Simulation summary

DFT-HSE06 run on Al4Fe2Zn3O12 (C2/m) finished: calculated energy band gap = 3.48 eV
DFT-HSE06 run on C6H2N3O7Tl (P21/c) finished: calculated energy band gap = 2.78 eV
DFT-HSE06 run on O3-sodium chromite (R-3m) finished: calculated energy band gap = 4.85 eV
DFT-HSE06 run on PuRbCl6 (P-31c) finished: calculated energy band gap = 2.32 eV
DFT-r2SCAN run on GaZnY (P63/mmc) finished: calculated energy band gap = 0.00 eV
DFT-HSE06 run on Sr2CaPbBr8 (P2/m) finished: calculated energy band gap = 4.58 eV
DFT-HSE06 run on W2ZnMgN4 (P-3m1) finished: calculated energy band gap = 1.39 eV
DFT-HSE06 run on USc2Tl3Te6 (C2/m) finished: calculated energy band gap = 0.85 eV
DFT-HSE06 run on GdB3F12 (P63/m) finished: calculated energy band gap = 8.94 eV
DFT-HSE06 run on LaBr2F (P63/mmc) finished: calculated energy band gap = 4.94 eV
DFT-HSE06 run on PbCdGe2Cl8 (P-1) finished: calculated energy band gap = 3.86 eV
DFT-r2SCAN run on PmO3H3 (P63/m) (remark: 4f levels left out) finished: calculated energy band gap = 4.31 eV